DFT results

Mg3STe2 (space group P-3m1, No. 164), -1% isotropic strain within the (10-10) plane by PET-OMAD-S+D3(BJ) (machine-learned potential) => lowest ω_opt(Γ) (< 0 if imaginary) 77.40 cm^-1
Ba3Hg2Cd2As4 (space group P-3m1, No. 164) by MACE-MPA-0 (machine-learned potential) => lowest ω_opt(Γ) (< 0 if imaginary) 26.42 cm^-1
Ti2SiGeO8 (space group I-4m2, No. 119), in the Sn2SiGeO8 lattice by r2SCAN meta-GGA (remark: doubtful: two programs disagree under PBEsol) => lowest ω_opt(Γ) (< 0 if imaginary) -74.66 cm^-1
Y2IrAgC (space group P4/mmm, No. 123) by GGA-PBEsol => lowest ω_opt(Γ) (< 0 if imaginary) 32.66 cm^-1
CsHgInCl6 (space group P312) by r²SCAN+D4 => lowest ω_opt(Γ) (< 0 if imaginary) 36.29 cm^-1, mean clamped-ion dielectric constant 2.760, polarization-averaged long-wavelength refractive index 1.661, optical birefringence (extraordinary minus ordinary) -0.129
CaLaAuGa (space group F-43m, No. 216) by vdW-DF-C09 => lowest ω_opt(Γ) (< 0 if imaginary) 74.11 cm^-1
ZrCdGa2 (space group P4/mmm, No. 123), pressurized to 1.5 GPa by HSE06 hybrid DFT => lowest ω_opt(Γ) (< 0 if imaginary) 116.4 cm^-1
Ag2ZnO4 (space group I4_1/a, No. 88) by GGA-PBEsol => lowest ω_opt(Γ) (< 0 if imaginary) -39.15 cm^-1
GaO (space group Imm2), +1% uniaxial strain along [010], other dimensions held by GGA-PBEsol => lowest ω_opt(Γ) (< 0 if imaginary) 131.2 cm^-1, mean clamped-ion dielectric constant 4.602, polarization-averaged long-wavelength refractive index 2.145
ordered IrIn0.5Ga0.5 (space group P4/mmm, No. 123) by MACE-MPA-0 (machine-learned potential) => lowest ω_opt(Γ) (< 0 if imaginary) 57.23 cm^-1
Sc4BiSb3Se4 (space group I4mm, No. 107) by r2SCAN meta-GGA => lowest ω_opt(Γ) (< 0 if imaginary) 44.72 cm^-1
TaRh2B4 (space group Immm, No. 71), uniaxially strained by -0.75% along [001] by r2SCAN meta-GGA => lowest ω_opt(Γ) (< 0 if imaginary) 109.2 cm^-1
Be2SnSiAs4 (space group I-4, No. 82), -0.8% isotropic strain within the (110) plane by HISS => lowest ω_opt(Γ) (< 0 if imaginary) 106.8 cm^-1
LiZrSe2 (space group P-3m1), +1.5% uniaxial strain along [0001] by MACE-MPA-0 (machine-learned potential) => lowest ω_opt(Γ) (< 0 if imaginary) 126.1 cm^-1
MgIn2SnAs4 (space group I-42m, No. 121), pressurized to 2 GPa by MACE-MPA-0+D3(BJ) (machine-learned potential) => lowest ω_opt(Γ) (< 0 if imaginary) 42.82 cm^-1
AgHg2AlO4 (space group I-42m, No. 121) by PET-OMat-S (machine-learned potential) => lowest ω_opt(Γ) (< 0 if imaginary) -37.38 cm^-1
Ti3Pt (space group Pm-3n), +1.5% shear strain between [001] and [110] by r2SCAN meta-GGA => lowest ω_opt(Γ) (< 0 if imaginary) 115.3 cm^-1
stannite-type Cu2CdSnS4, uniaxially strained by +3.6% along [100] by GGA-PBEsol => lowest ω_opt(Γ) (< 0 if imaginary) 56.58 cm^-1
Ca4Cd2SbAsBi2 (space group Cm) by GGA-PBEsol => lowest ω_opt(Γ) (< 0 if imaginary) 40.45 cm^-1
Co4N (space group Pm-3m), -1% uniaxial strain along [111] by PET-OMat-S (machine-learned potential) => lowest ω_opt(Γ) (< 0 if imaginary) 103.3 cm^-1
BaAl2SiSn (space group P3m1, No. 156) by GGA-PBEsol => lowest ω_opt(Γ) (< 0 if imaginary) 45.68 cm^-1
BaZrV2O8 (space group P-3m1, No. 164) by GGA-PBEsol => lowest ω_opt(Γ) (< 0 if imaginary) -31.69 cm^-1, mean clamped-ion dielectric constant 4.035, polarization-averaged long-wavelength refractive index 2.009
LuMn2Si2 (space group I4/mmm, No. 139) by r2SCAN meta-GGA (remark: doubtful) => lowest ω_opt(Γ) (< 0 if imaginary) 138.2 cm^-1
PbZrP2O8 (space group P-3m1, No. 164), in the BaZrP2O8 lattice by GGA-PBEsol => lowest ω_opt(Γ) (< 0 if imaginary) -82.96 cm^-1